Simulation summary

r2SCAN+rVV10 predicts that Sn2ZnMgAs4 (I-4) has a share of the equilibrium shape on {001} of 1.7 %.